r²SCAN+rVV10 run on orthorhombic BaZnSe2 in Pnma, No. 62 finished: binding energy of a hydrogen-like donor = 22.79 meV, orbital radius of a hydrogen-like donor = 23.0 Å, static permittivity that screens a point charge = 13.7
r²SCAN run on double perovskite Ba2YSbO6 finished: binding energy of a hydrogen-like donor = 18.19 meV, orbital radius of a hydrogen-like donor = 18.0 Å, static permittivity that screens a point charge = 21.7
r²SCAN run on ZB gallium arsenide finished: binding energy of a hydrogen-like donor = 3.9 meV, orbital radius of a hydrogen-like donor = 136.0 Å, static permittivity that screens a point charge = 13.6
r²SCAN+rVV10 run on cubic ordered Hg0.125Cd0.875Te in F-43m, No. 216 finished: binding energy of a hydrogen-like donor = 7.7 meV, orbital radius of a hydrogen-like donor = 79.8 Å, static permittivity that screens a point charge = 11.7
r²SCAN+rVV10 run on HgCd3Te4 in P-43m finished: binding energy of a hydrogen-like donor = 5.0 meV, orbital radius of a hydrogen-like donor = 110.0 Å, static permittivity that screens a point charge = 13.2
r²SCAN+rVV10 run on monoclinic CuGaTeS in Cc, No. 9 finished: binding energy of a hydrogen-like donor = 11.7 meV, orbital radius of a hydrogen-like donor = 50.7 Å, static permittivity that screens a point charge = 12.1
r²SCAN run on Ag4HgCdGe2S8 in P-4 finished: binding energy of a hydrogen-like donor = 16.8 meV, orbital radius of a hydrogen-like donor = 37.5 Å, static permittivity that screens a point charge = 11.4
r²SCAN run on rhombohedral lanthanum indate in R3c, No. 161 finished: binding energy of a hydrogen-like donor = 17.8 meV, orbital radius of a hydrogen-like donor = 17.7 Å, static permittivity that screens a point charge = 22.7
r²SCAN run on tetragonal MgHfN2 in I41/amd, No. 141 finished: binding energy of a hydrogen-like donor = 2.9 meV, orbital radius of a hydrogen-like donor = 56.4 Å, static permittivity that screens a point charge = 42.8
r²SCAN run on Sr2CdS3 in P-3m1 finished: binding energy of a hydrogen-like donor = 21.4 meV, orbital radius of a hydrogen-like donor = 21.8 Å, static permittivity that screens a point charge = 15.3
r²SCAN run on monoclinic CaSi2O5 finished: binding energy of a hydrogen-like donor = 94.92 meV, orbital radius of a hydrogen-like donor = 7.9 Å, static permittivity that screens a point charge = 9.7
r²SCAN run on cubic Cd3S2Cl2 in I213, No. 199 finished: binding energy of a hydrogen-like donor = 34.1 meV, orbital radius of a hydrogen-like donor = 17.8 Å, static permittivity that screens a point charge = 12.2
r²SCAN+rVV10 run on monoclinic HgZnGa2As2Se2 in Pm, No. 6 finished: binding energy of a hydrogen-like donor = 4.0 meV, orbital radius of a hydrogen-like donor = 126.3 Å, static permittivity that screens a point charge = 14.4
r²SCAN run on rhombohedral LuCuZnSe3 in R3m, No. 160 finished: binding energy of a hydrogen-like donor = 73.2 meV, orbital radius of a hydrogen-like donor = 7.4 Å, static permittivity that screens a point charge = 13.1
r²SCAN run on trigonal BiCuS2 in P3m1, No. 156 finished: binding energy of a hydrogen-like donor = 1.1 meV, orbital radius of a hydrogen-like donor = 110.6 Å, static permittivity that screens a point charge = 66.4
r²SCAN run on Mg2ZnP2 in I-42d finished: binding energy of a hydrogen-like donor = 30.2 meV, orbital radius of a hydrogen-like donor = 18.0 Å, static permittivity that screens a point charge = 13.2